Calculated properties

Compound	Space group	Method	Field gradient Vzz (Cs) [×10²¹ V/m²]	Field gradient Vzz (Mn) [×10²¹ V/m²]	Field gradient Vzz (Sn) [×10²¹ V/m²]	Field gradient's asymmetry (Sn)	Field gradient Vzz (Cl) [×10²¹ V/m²]	Field gradient's asymmetry (Cl)
Cs₂MnSnCl₆	Fm3̄m	r2SCAN+U+rVV10	0.00	0.00	-0.186	0.00	9.59	0.00